Q: What does DD-PBE0 on HSE06 geometries give for Nb on Zr's site next to Sc on Zr's site in monoclinic ZrO2 in P21/c (charge -1, spin 1/2, about C1 symmetry)?
A: The net spin on all the Nb atoms is 0.76 electrons, the net spin on all the O atoms is 0.19 electrons, the net spin on all the Sc atoms is 0.00 electrons and the net spin on all the Zr atoms is 0.05 electrons.